{"compound": "amorphous InGaZnO4", "system": "In atom (neighbours O at 2.06, 2.12, 2.13 and 2.19 Å; H at 1.86 Å; nearest metal In at 3.16 Å; 1.86 Å from the defect) at interstitial H (charge -1; as H on metal; nearest metals In at 1.9 Å, In at 2.2 Å, Ga at 2.6 Å, Ga at 2.6 Å and Zn at 2.8 Å)", "method": "LAK on r2SCAN geometries", "remark": "such values missed their lab check, which had only other elements; a learned potential made the glass; usually not the lowest form at this charge", "¹¹⁵In NMR quadrupolar coupling parameter C_Q [MHz]": -188, "quadrupole asymmetry parameter η": 0.78}